DFT results

| compound | space group | functional | effective DOS Nv (T = 300 K) [per cm³] | splitting between the top valence band and the next same-spin band [eV] | energy separation between the spin-up and spin-down valence-band maxima [eV] |
|---|---|---|---|---|---|
| C20H22CuO4 | P-1, #2 | r2SCAN+rVV10 | 4.6e+20 | 0.08 | 0.09 |